Calculated properties

| formula | symmetry | system | theory | result |
|---|---|---|---|---|
| tetragonal In1 Ir3 V2 | P4/mmm | - | r2SCAN | density of states N(E) averaged over approximately EF ± 0.2 eV 0.945 states/eV per atom |
| tetragonal V3 Zn1 | P4/mmm | on the lattice of V3Al | AM05 | density of states N(E) averaged over approximately EF ± 0.2 eV 0.957 states/eV per atom; Fermi-surface average of vF 2.613 10⁵ m/s |